Calculated properties

r²SCAN gives Cr2 Pt9 Rh1 (P4/mmm) an unsigned on-site spin magnetic moment (Cr, w/ SOC) of 3.16 Bohr magnetons and an unsigned on-site spin magnetic moment (Rh, w/ SOC) of 0.89 Bohr magnetons.
r²SCAN predicts that HfTiCSb (P-3m1) has a mean Bader basin volume V_Bader of Hf of 13.2 Å3, a mean Bader basin volume V_Bader of Ti of 9.9 Å3, a mean Bader basin volume V_Bader of C of 14.5 Å3 and a mean Bader basin volume V_Bader of Sb of 26.9 Å3.
r²SCAN+rVV10 gives Bi4 Sr3 (Cmcm) a small-sphere absorption in water over the 400–700 nm range of 16 μm²/μm³ and a small-sphere absorption in water over the 700–1350 nm range of 5.0 μm²/μm³.
r²SCAN predicts that C2 Ge1 Sb1 Zr4 (P-6m2) has a volume per atom of 17.3 Å^3/atom.
r²SCAN+U gives Br6 K1 Np1 Pu1 (P-31c) a magnetization M of 1.11 μB per atom.
r²SCAN+U gives Co3 Mg2 O8 (P-1) an elastic stiffness constant C24 of -1.9 GPa, an elastic stiffness constant C25 of -6.9 GPa, an elastic stiffness constant C26 of 1.9 GPa, an elastic stiffness constant C34 of -5.7 GPa, an elastic stiffness constant C35 of 7.6 GPa and an elastic stiffness constant C36 of -2.8 GPa.
r²SCAN+U+rVV10 gives Bi1 Cs1 I6 V1 (P312) a V local moment of 2.69 Bohr magnetons.
r²SCAN predicts that Hf3 Si1 (Pm-3m) has a shear modulus of 62.9 GPa, a tensile modulus of 162 GPa, a lateral contraction ratio ν of 0.29, a ρ of 12.2 g/cm3, a bulk modulus B of 127 GPa and an A_U of 1.3.